r²SCAN+U predicts that FeRb2F5 (No. 123) has an energy above hull of 18 meV/atom and a density of 3.49 g/cm³. r2SCAN gives HgRb2O2 (No. 139) an energy above hull of 0.0 meV/atom, a cohesive energy of 2.68 eV/atom, a density of 5.50 g/cm³ and a formation energy with spin-orbit coupling of -1.170 eV/atom.